First-principles data

DFT-HSE06 gives a (100) slab of LaZnSbO (thickness ≈ 8 Å, indices referred to the ordered cell, As substituted for the outermost Sb) a calculated band gap Eg of 1.46 eV.